{"formula": "AcHO2", "sg": "P21/m", "xc": "PBEsol", "Voigt–Reuss–Hill shear modulus [GPa]": 33.02, "modulus of elasticity (Hill average) [GPa]": 87.02, "isotropic Poisson ratio (VRH)": 0.318, "longitudinal sound speed in the polycrystalline material [km/s]": 4.082, "transverse wave speed c_T in a polycrystalline solid [km/s]": 2.109}
{"formula": "Ta6RhNi", "sg": "Pm-3", "xc": "PET-OMat-S (machine-learned potential)", "Voigt–Reuss–Hill shear modulus [GPa]": 76.43, "modulus of elasticity (Hill average) [GPa]": 203.2, "elastic tensor component C11 [GPa]": 367.1, "elastic tensor component C12 [GPa]": 114.0, "elastic tensor component C44 [GPa]": 53.86, "frequency of the highest optical mode at Γ in the computed cell [cm^-1]": 250.8}
{"formula": "Rh2PdAl3", "sg": "P4/mmm", "xc": "PET-OMAD-S (machine-learned potential)", "Voigt–Reuss–Hill shear modulus [GPa]": 69.22, "modulus of elasticity (Hill average) [GPa]": 183.7, "elastic tensor component C11 [GPa]": 282.3, "elastic tensor component C12 [GPa]": 108.3, "elastic tensor component C13 [GPa]": 158.6, "elastic tensor component C33 [GPa]": 189.1}
{"formula": "Ca2WO5", "sg": "C2", "xc": "PBEsol", "Voigt–Reuss–Hill shear modulus [GPa]": 30.95, "modulus of elasticity (Hill average) [GPa]": 83.21, "isotropic Poisson ratio (VRH)": 0.344, "longitudinal sound speed in the polycrystalline material [km/s]": 5.210, "transverse wave speed c_T in a polycrystalline solid [km/s]": 2.539, "Debye temperature derived from elastic moduli [K]": 345.3}
{"formula": "Na3Li2SbO5", "sg": "Cm", "xc": "MACE-MPA-0 (machine-learned potential)", "Voigt–Reuss–Hill shear modulus [GPa]": 38.51, "modulus of elasticity (Hill average) [GPa]": 96.00, "frequency of the highest optical mode at Γ in the computed cell [cm^-1]": 616.1, "E_mix (ref. Li5SbO5 and Na5SbO5, both C2/m) [meV per atom]": 31.75, "isotropic Poisson ratio (VRH)": 0.246, "longitudinal sound speed in the polycrystalline material [km/s]": 5.784}
{"formula": "AuCuF6", "sg": "P21/c", "xc": "SevenNet-0 (machine-learned potential)", "Voigt–Reuss–Hill shear modulus [GPa]": 10.55, "modulus of elasticity (Hill average) [GPa]": 27.97, "isotropic Poisson ratio (VRH)": 0.326, "longitudinal sound speed in the polycrystalline material [km/s]": 2.672, "transverse wave speed c_T in a polycrystalline solid [km/s]": 1.358, "Debye temperature derived from elastic moduli [K]": 189.8}
{"formula": "InGa3Se4", "sg": "P2/m", "xc": "rVV10", "Voigt–Reuss–Hill shear modulus [GPa]": 15.38, "modulus of elasticity (Hill average) [GPa]": 39.35, "isotropic Poisson ratio (VRH)": 0.279}
{"formula": "KNaSrCaBr6", "sg": "R3", "xc": "PET-OMAD-S (machine-learned potential)", "Voigt–Reuss–Hill shear modulus [GPa]": 6.63, "modulus of elasticity (Hill average) [GPa]": 17.92, "elastic tensor component C11 [GPa]": 29.35, "elastic tensor component C12 [GPa]": 16.91, "elastic tensor component C13 [GPa]": 16.45, "elastic tensor component C33 [GPa]": 23.39}
{"formula": "Fe5NiAl6", "sg": "Cmmm", "xc": "EAM (force field)", "Voigt–Reuss–Hill shear modulus [GPa]": 37.27, "modulus of elasticity (Hill average) [GPa]": 96.29, "isotropic Poisson ratio (VRH)": 0.292, "longitudinal sound speed in the polycrystalline material [km/s]": 4.959, "transverse wave speed c_T in a polycrystalline solid [km/s]": 2.689, "Debye temperature derived from elastic moduli [K]": 375.9}
{"formula": "TaNbRu3Co3", "sg": "P-4m2", "xc": "MACE-MPA-0 (machine-learned potential)", "Voigt–Reuss–Hill shear modulus [GPa]": 100.7, "modulus of elasticity (Hill average) [GPa]": 266.9, "elastic tensor component C11 [GPa]": 334.5, "elastic tensor component C12 [GPa]": 207.3, "elastic tensor component C13 [GPa]": 216.1, "elastic tensor component C33 [GPa]": 342.5}
{"formula": "RbClF", "sg": "I4/mmm", "xc": "SevenNet-l3i5 (machine-learned potential)", "Voigt–Reuss–Hill shear modulus [GPa]": 6.96, "modulus of elasticity (Hill average) [GPa]": 18.43, "elastic tensor component C11 [GPa]": 30.10, "elastic tensor component C12 [GPa]": 11.34, "elastic tensor component C13 [GPa]": 7.71, "elastic tensor component C33 [GPa]": 44.09}
{"formula": "CrIr5", "sg": "Amm2", "xc": "PET-OMat-S (machine-learned potential)", "Voigt–Reuss–Hill shear modulus [GPa]": 155.3, "modulus of elasticity (Hill average) [GPa]": 403.0, "isotropic Poisson ratio (VRH)": 0.297, "longitudinal sound speed in the polycrystalline material [km/s]": 5.194, "transverse wave speed c_T in a polycrystalline solid [km/s]": 2.791, "Debye temperature derived from elastic moduli [K]": 384.4}